Computed values

Task: estimate the DFT-PBEsol result for Pt3Ti3GeSi2 (Imm2).
Answer: hole mass (harmonic mean over directions) 0.720 m_e and median energy of the optical transitions 2.970 eV

Task: estimate the DFT-PBEsol result for SrCdPBr (R3m) (remark: doubtful).
Answer: hole mass (harmonic mean over directions) 0.346 m_e

Task: estimate the mBEEF result for calcium borophosphate (P3_221).
Answer: hole mass (harmonic mean over directions) 1.407 m_e

Task: estimate the r²SCAN+D3(BJ) result for Ti2F3Br3 (Amm2) (remark: doubtful).
Answer: hole mass (harmonic mean over directions) 1.337 m_e

Task: estimate the DFT (r2SCAN) result for Pb3Mg2Se3S2 (Imm2).
Answer: hole mass (harmonic mean over directions) 0.303 m_e

Task: estimate the DFT-PBEsol result for RhSrBaH5 (Imm2) (+2.4% strain along the [100] axis, no transverse cell relaxation).
Answer: hole mass (harmonic mean over directions) 1.118 m_e, energy relative to the unstrained cell 1.014 meV/atom and uniaxial stress, positive in tension 1.433 GPa

Task: estimate the DFT-PBEsol result for La2RbCsO4 (P-6m2) (-2% uniaxial deformation along [1-100]).
Answer: hole mass (harmonic mean over directions) 1.518 m_e, median energy of the optical transitions 8.320 eV, energy relative to the unstrained cell 3.228 meV/atom and uniaxial stress, positive in tension -2.574 GPa

In the lab, unstrained Bi2Se3 (R-3m) shows a hole mass of 0.125 m_e.
Q: What does PBEsol+D3(BJ) give for Bi2Se3 (P31c) (+2% biaxial strain in the (10-10) plane, other dimensions held)?
A: The hole mass (harmonic mean over directions) is 1.068 m_e.

Task: estimate the OFR2 result for zinc-blende SiGe.
Answer: hole mass (harmonic mean over directions) 0.161 m_e

Task: estimate the r²SCAN+rVV10 result for RhBaO6I (P312) (under 5 GPa).
Answer: hole mass (harmonic mean over directions) 3.841 m_e

As measured, unstrained SiC (alpha, wurtzite, P63mc) has a hole mass of 1 m_e (300 K).
Q: What does EV93 give for silicon carbide (P3m1) (-2% uniaxial deformation along [1-100])?
A: The hole mass (harmonic mean over directions) is 0.638 m_e and the median energy of the optical transitions is 7.653 eV.

Task: estimate the DFT (r2SCAN) result for Ag4Zn2SiGeSe4Te4 (C2).
Answer: hole mass (harmonic mean over directions) 0.248 m_e

Task: estimate the DFT-PBEsol result for ZrSi5N8 (F-43m).
Answer: hole mass (harmonic mean over directions) 1.485 m_e, shear modulus (Hill average) 136.7 GPa, Young's modulus (Hill average) 350.8 GPa, elastic constant C11 388.7 GPa and elastic constant C12 209.7 GPa

Q: What does DFT (r2SCAN) give for ScCuBe2Te4 (I-42m)?
A: The hole mass (harmonic mean over directions) is 0.740 m_e, the shear modulus (Hill average) is 19.33 GPa, the Young's modulus (Hill average) is 51.74 GPa, the elastic constant C11 is 68.27 GPa and the elastic constant C12 is 40.21 GPa.

Task: estimate the DFT-PBEsol result for GeSi2O6 (C222) (remark: doubtful).
Answer: hole mass (harmonic mean over directions) 3.003 m_e

Task: estimate the DFT (r2SCAN) result for SnV2O6 (C2/c).
Answer: hole mass (harmonic mean over directions) 0.368 m_e

Task: estimate the DFT (LDA) result for C2H10N2OTe3W (P2_1/c).
Answer: hole mass (harmonic mean over directions) 1.166 m_e

Task: estimate the optPBE-vdW result for Zn4CdS2Se3 (R3m) (+1.2% isotropic strain within the (0001) plane).
Answer: hole mass (harmonic mean over directions) 0.261 m_e

Task: estimate the DFT-PBEsol result for MoCaS4 (I4_1/a).
Answer: hole mass (harmonic mean over directions) 1.056 m_e

Task: estimate the MS1 result for Al5GaP5N (P3m1).
Answer: hole mass (harmonic mean over directions) 0.378 m_e

Task: estimate the DFT-PBEsol result for barium molybdate (I4_1/a) (under 16 GPa) (remark: doubtful).
Answer: hole mass (harmonic mean over directions) 2.593 m_e

Q: What does EV93 give for AlNa2H5 (P4/mmm) (under biaxial strain of +3.6% in the (110) plane, other dimensions fixed)?
A: The hole mass (harmonic mean over directions) is 1.214 m_e and the median energy of the optical transitions is 7.395 eV.

Q: What does DFT (LDA) give for C9H3I2NO2S (C2/c)?
A: The hole mass (harmonic mean over directions) is 3.832 m_e.

Q: What does GLLB-SC give for Zn3BeSe4 (P-43m) (+3% uniaxial deformation along [001])?
A: The hole mass (harmonic mean over directions) is 0.361 m_e.